DFT results

Formula  Space group  Case  Theory  Remark  Result
cubic AsB  F-43m, No. 216  Pb replacing B, atoms exchanged with reservoirs of the pure elements  r2SCAN with HSE06 band edges  not converged with the cell's size; not checked against measurements  formation energy with Fermi level in mid gap 5.00 eV; most stable charge with Fermi level in mid gap 1 e
InAl3As4  P-43m  interstitial Cl, an ordered alloy, with the pure elements as reservoirs  HSE06  a lower state may be missing; not checked against measurements  formation energy with Fermi level in mid gap 1.35 eV; most stable charge with Fermi level in mid gap -1 e; formation energy with Fermi level at valence band top (charge +1) 0.53 eV; formation energy with Fermi level at valence band top (charge -1) 2.42 eV
cubic ordered Mg0.75Cd0.25Te  P-43m, No. 215  Li replacing Mg, atomically ordered alloy, each species in equilibrium with its pure elemental phase  r2SCAN+rVV10 with HSE06 band edges  not checked against measurements  formation energy with Fermi level in mid gap 0.52 eV; most stable charge with Fermi level in mid gap -1 e
cubic O3Sc2  -  Ta replacing Sc, at the 24d position, 6 × O at ⟨d⟩ = 2.12 Å, all Δμ = 0 relative to the elements  rev-vdW-DF2 with HSE06 band edges  not checked against measurements  formation energy with Fermi level in mid gap 1.38 eV; most stable charge with Fermi level in mid gap 2 e
triclinic ordered GeSe0.75S0.25  P-1, No. 2  Pd interstitial defect, atomically ordered alloy, each species in equilibrium with its pure elemental phase  rev-vdW-DF2 with HSE06 band edges  a lower state may be missing; not checked against measurements  formation energy with Fermi level in mid gap 0.28 eV; most stable charge with Fermi level in mid gap 0.00 e
HfSiO4  I41/amd  Gd on Hf's site, with the pure elements as reservoirs  HSE06  a lower state may be missing; a hybrid suits this metal reservoir poorly; the guest's 4f shell is frozen; not checked against measurements  formation energy with Fermi level in mid gap 0.74 eV; most stable charge with Fermi level in mid gap -1 e; formation energy with Fermi level at valence band top (charge +1) 3.67 eV; formation energy with Fermi level at valence band top (charge -1) 4.36 eV
cubic SrTiO3  Pm-3m  Mn on Sr's site, with the pure elements as reservoirs  rev-vdW-DF2 with HSE06 band edges  not checked against measurements  formation energy with Fermi level in mid gap 4.11 eV; most stable charge with Fermi level in mid gap 1 e
cubic ordered Mg0.25Zn0.75Se  P-43m, No. 215  H interstitial defect, atomically ordered alloy, each species in equilibrium with its pure elemental phase  HSE06  a lower state may be missing; not checked against measurements  formation energy with Fermi level in mid gap 1.16 eV; most stable charge with Fermi level in mid gap 1 e; formation energy with Fermi level at valence band top (charge +1) -0.16 eV; formation energy with Fermi level at valence band top (charge -1) 3.44 eV